We ran r2SCAN+rVV10 on the 119Sn nuclear gamma resonance (NGR) spectrum of LaSnSb<sub>2</sub> (C222<sub>1</sub>) and found that its δ<sub>IS</sub> (Sn, rel. to CaSnO<sub>3</sub> or SnO<sub>2</sub>) is 2.52 mm/s, its Sn quadrupole splitting is 0.48 mm/s, its zz component of the Sn electric-field-gradient tensor in its principal axis system is -5.74 ×10²¹ V/m² and its EFG asymmetry parameter η at the Sn site is 0.02. When the 119Sn Mössbauer spectrum of SrPt3Sn2 (P6/mmm) is calculated with r2SCAN, the δ<sub>IS</sub> (Sn, rel. to CaSnO<sub>3</sub> or SnO<sub>2</sub>) is 1.52 mm/s, the Sn quadrupole splitting is 1.14 mm/s, the zz component of the Sn electric-field-gradient tensor in its principal axis system is -13.8 ×10²¹ V/m² and the EFG asymmetry parameter η at the Sn site is 0.00. We ran r2SCAN on the 119Sn nuclear gamma resonance (NGR) spectrum of NiSn(PO<sub>4</sub>)<sub>2</sub> (P2<sub>1</sub>/m) and found that its δ<sub>IS</sub> (Sn, rel. to CaSnO<sub>3</sub> or SnO<sub>2</sub>) is -0.07 mm/s, its Sn quadrupole splitting is 0.69 mm/s, its zz component of the Sn electric-field-gradient tensor in its principal axis system is 7.18 ×10²¹ V/m² and its EFG asymmetry parameter η at the Sn site is 1. We ran r2SCAN+rVV10 on the 119Sn nuclear gamma resonance (NGR) spectrum of tin(II) phenylphosphonate (Cc) and found that its δ<sub>IS</sub> (Sn, rel. to CaSnO<sub>3</sub> or SnO<sub>2</sub>) is 3.16 mm/s, its Sn quadrupole splitting is 2.11 mm/s, its zz component of the Sn electric-field-gradient tensor in its principal axis system is -25.2 ×10²¹ V/m² and its EFG asymmetry parameter η at the Sn site is 0.25. When the 119Sn nuclear gamma resonance (NGR) spectrum of MnSc<sub>2</sub>SnO<sub>6</sub> (R3) is calculated with r2SCAN, the δ<sub>IS</sub> (Sn, rel. to CaSnO<sub>3</sub> or SnO<sub>2</sub>) is 0.22 mm/s, the Sn quadrupole splitting is -0.23 mm/s, the zz component of the Sn electric-field-gradient tensor in its principal axis system is 2.76 ×10²¹ V/m² and the EFG asymmetry parameter η at the Sn site is 0.00. We ran r2SCAN on the 119Sn nuclear gamma resonance (NGR) spectrum of Au<sub>4</sub>Sn (C2/m) and found that its δ<sub>IS</sub> (Sn, rel. to CaSnO<sub>3</sub> or SnO<sub>2</sub>) is 2.34 mm/s, its Sn quadrupole splitting is 0.37 mm/s, its zz component of the Sn electric-field-gradient tensor in its principal axis system is 3.89 ×10²¹ V/m² and its EFG asymmetry parameter η at the Sn site is 0.97. We ran r2SCAN on the 119Sn Mössbauer spectrum of Sc2MgAu4Sn (R-3m) and found that its δ<sub>IS</sub> (Sn, rel. to CaSnO<sub>3</sub> or SnO<sub>2</sub>) is 1.84 mm/s, its Sn quadrupole splitting is -0.24 mm/s, its zz component of the Sn electric-field-gradient tensor in its principal axis system is 2.87 ×10²¹ V/m² and its EFG asymmetry parameter η at the Sn site is 0.00. When the 119Sn nuclear gamma resonance (NGR) spectrum of InSnSe<sub>2</sub> (R-3m) is calculated with r2SCAN+rVV10, the δ<sub>IS</sub> (Sn, rel. to CaSnO<sub>3</sub> or SnO<sub>2</sub>) is 3.55 mm/s, the Sn quadrupole splitting is 0.04 mm/s, the zz component of the Sn electric-field-gradient tensor in its principal axis system is -0.50 ×10²¹ V/m² and the EFG asymmetry parameter η at the Sn site is 0.00. When the 119Sn nuclear gamma resonance (NGR) spectrum of SnBrCl (Pnma) is calculated with r2SCAN+rVV10, the δ<sub>IS</sub> (Sn, rel. to CaSnO<sub>3</sub> or SnO<sub>2</sub>) is 4.02 mm/s, the Sn quadrupole splitting is 0.61 mm/s, the zz component of the Sn electric-field-gradient tensor in its principal axis system is -6.95 ×10²¹ V/m² and the EFG asymmetry parameter η at the Sn site is 0.56. We ran r2SCAN on the 119Sn Mössbauer spectrum of La4Sn2As (I-42d) and found that its δ<sub>IS</sub> (Sn, rel. to CaSnO<sub>3</sub> or SnO<sub>2</sub>) is 1.91 mm/s, its Sn quadrupole splitting is -0.40 mm/s, its zz component of the Sn electric-field-gradient tensor in its principal axis system is 4.38 ×10²¹ V/m² and its EFG asymmetry parameter η at the Sn site is 0.83. When the 119Sn nuclear gamma resonance (NGR) spectrum of SnTe<sub>5</sub> (C2/m) is calculated with r2SCAN+rVV10, the δ<sub>IS</sub> (Sn, rel. to CaSnO<sub>3</sub> or SnO<sub>2</sub>) is 1.89 mm/s, the Sn quadrupole splitting is -0.07 mm/s, the zz component of the Sn electric-field-gradient tensor in its principal axis system is 0.89 ×10²¹ V/m² and the EFG asymmetry parameter η at the Sn site is 0.21. When the 119Sn nuclear gamma resonance (NGR) spectrum of Zr<sub>5</sub>Sn (P-62m) is calculated with r2SCAN, the δ<sub>IS</sub> (Sn, rel. to CaSnO<sub>3</sub> or SnO<sub>2</sub>) is 1.55 mm/s, the Sn quadrupole splitting is 0.51 mm/s, the zz component of the Sn electric-field-gradient tensor in its principal axis system is -6.10 ×10²¹ V/m² and the EFG asymmetry parameter η at the Sn site is 0.00.